YSc(AsO4)2 (I-4m2), temperature: 600 K
functional: r²SCAN
wavenumber below which modes carry 50% of the heat in a polycrystal with 100 nm grains: 89 1/cm
wavenumber below which modes carry 90% of the heat in a polycrystal with 100 nm grains: 262 1/cm

rocksalt calcium sulphide (Fm-3m), temperature: 600 K
functional: r²SCAN
wavenumber below which modes carry 50% of the heat in a polycrystal with 100 nm grains: 140 1/cm
wavenumber below which modes carry 90% of the heat in a polycrystal with 100 nm grains: 222 1/cm

Ba2HoRuO6 (Fm-3m), at 600 K
functional: r²SCAN
wavenumber below which modes carry 50% of the heat in a polycrystal with 100 nm grains: 112 1/cm
wavenumber below which modes carry 90% of the heat in a polycrystal with 100 nm grains: 250 1/cm

orthorhombic-I ZrO2 (Pbca), at 300 K
functional: r²SCAN
wavenumber below which modes carry 50% of the heat in a polycrystal with 100 nm grains: 115 1/cm
wavenumber below which modes carry 90% of the heat in a polycrystal with 100 nm grains: 376 1/cm

cesium hexachlorogermanate (Fm-3m), temperature: 300 K
functional: r2SCAN+rVV10
wavenumber below which modes carry 50% of the heat in a polycrystal with 100 nm grains: 37 1/cm
wavenumber below which modes carry 90% of the heat in a polycrystal with 100 nm grains: 78 1/cm

PdGeSeS2 (C2/m), temperature: 300 K
functional: r2SCAN+rVV10
wavenumber below which modes carry 50% of the heat in a polycrystal with 100 nm grains: 70 1/cm
wavenumber below which modes carry 90% of the heat in a polycrystal with 100 nm grains: 135 1/cm

Cu2ZnSiTe3S (Cm), at 600 K
functional: r²SCAN
wavenumber below which modes carry 50% of the heat in a polycrystal with 100 nm grains: 44 1/cm
wavenumber below which modes carry 90% of the heat in a polycrystal with 100 nm grains: 79 1/cm

Mg4CdTe5 (P3m1), at 300 K
functional: r2SCAN+rVV10
wavenumber below which modes carry 50% of the heat in a polycrystal with 100 nm grains: 49 1/cm
wavenumber below which modes carry 90% of the heat in a polycrystal with 100 nm grains: 83 1/cm

aluminum selenite (P63/m), temperature: 600 K
functional: r²SCAN
wavenumber below which modes carry 50% of the heat in a polycrystal with 100 nm grains: 62 1/cm
wavenumber below which modes carry 90% of the heat in a polycrystal with 100 nm grains: 156 1/cm

KFeCl3 (Pnma), temperature: 300 K
functional: r2SCAN+U
wavenumber below which modes carry 50% of the heat in a polycrystal with 100 nm grains: 50 1/cm
wavenumber below which modes carry 90% of the heat in a polycrystal with 100 nm grains: 129 1/cm

InAl2F9 (P321), at 600 K
functional: r²SCAN
wavenumber below which modes carry 50% of the heat in a polycrystal with 100 nm grains: 77 1/cm
wavenumber below which modes carry 90% of the heat in a polycrystal with 100 nm grains: 391 1/cm

CsAuPSeS2 (C2/m), temperature: 600 K
functional: r2SCAN+rVV10
wavenumber below which modes carry 50% of the heat in a polycrystal with 100 nm grains: 26 1/cm
wavenumber below which modes carry 90% of the heat in a polycrystal with 100 nm grains: 70 1/cm